Simulation summary

Task: estimate the HSE06 (relaxed in HSE06) result for O_i in amorphous In2O3 (at a site where it rests at charge 0 as a peroxide ion, with O bonded to In at 2.18 Å, In at 2.49 Å, In at 2.54 Å, and O bonded to In at 2.11 Å, In at 2.36 Å, In at 2.45 Å) (remark: a learned potential made the glass; not checked against measurements, and a related check on crystals missed; one site in one model).
Answer: (0/−) CTL below the CBM 0.62 eV, (−/2−) CTL below the CBM 1.34 eV, (0/2−) CTL above the VBM 0.97 eV, (0/−) CTL above the VBM 1.33 eV and (−/2−) CTL above the VBM 0.61 eV